Formula	System	Theory	Remark	Vacuum level at the polarization's positive face minus that at its negative face [eV]
substrate-free HfO$_2$ film with a thickness of 8 cation layers, cut parallel to the (011) plane of the polar Pca21 crystal	P$_s$ along c, 1 × (F⁻ on the + face, H⁺ on the − face) adsorbed per cell of area 37 Å²	r2SCAN on r2SCAN+rVV10 geometries	not checked against measurements; sensitive to the arrangement of H	2.56
a free-standing (101) film of 8 cation layers cut from polar orthorhombic (Pca21) ZrO2	polar axis c, with 3 NH3 taken up on each face per 37 Å² cell	LDA on r2SCAN+rVV10 geometries	not checked against measurements; it may have no barrier to the lower form; sensitive to the arrangement of H; only metastable	-1.75
substrate-free Hf$_{0.5}$Zr$_{0.5}$O$_2$ film with a thickness of 6 cation layers, cut parallel to the (100) plane of the polar Pca21 crystal	polar along c, Hf and Zr ordered in alternate layers, after adsorption of 2 H$_2$O on each face of the 26 Å² cell	PBEsol on r2SCAN+rVV10 geometries	not checked against measurements; sensitive to the arrangement of H	0.14